Calculated properties

Within r2SCAN with HSE06 band edges, a vacancy on the Hg sublattice in MgHgZn2S4 [I-42m, #121] (remark: further charges may be stable) is found to have a full width at half maximum of the emission band at 300 K for electron capture at charge -1 of 0.40 eV.